First-principles data

Within GGA-PBEsol, a neutral O interstitial in Ca3Cu2O5 (Immm) (50-atom cell, from the pure elements) is found to have a ΔE<sub>f</sub> of 0.46 eV.
Within optB88-vdW, Ca5Pt2 (P-1) is found to have a near-Fermi-level density of states (DOS, window half-width ≈ 0.4 eV) of 0.538 states/eV per atom.
Within r2SCAN+rVV10, the Pt<sub>Li</sub> defect in tetragonal LiFrPo (P4/nmm, tetragonal) (1 in every 8 substituted) is found to have a total spin moment m<sub>s</sub> of the cell of 1 Bohr magnetons and a max. atomic spin moment m<sub>s</sub> of 0.465 Bohr magnetons.
the tetragonal In<sub>2</sub>Ni<sub>4</sub>Sr(101) surface (I4/mcm, tetragonal) (11.0 Å thick layer) was studied in GGA-PBEsol, where its near-Fermi-level density of states (DOS, window half-width ≈ 0.2 eV) equals 0.843 states/eV per atom.
the tetragonal WTaGe<sub>2</sub>Si<sub>2</sub>(110) surface (P4/mmm, tetragonal) (11.6 Å thick layer) was studied in HSE12s+SOC (remark: doubtful: it includes the strain energy of another functional's geometry), where its surface energy γ equals 2.21 J m-2.
Within HSE03, MgYSc4 (P4/mmm) is found to have a computed energy band gap of 0.00 eV.
Within HSE, the H<sub>i</sub><sup>0</sup> defect in cubic Pt<sub>12</sub>W (Im-3, cubic) (26-atom supercell) is found to have a near-Fermi-level density of states (DOS, window half-width ≈ 0.4 eV) of 0.700 states/eV per atom.
rhombohedral PbY<sub>15</sub>Ca<sub>8</sub>O<sub>32</sub> (R-3m, rhombohedral) was studied in r2SCAN+rVV10, where its computed largest energy gap near the Fermi level equals 2.661 eV and its computed energy gap between occupied and unoccupied states equals 0.415 eV.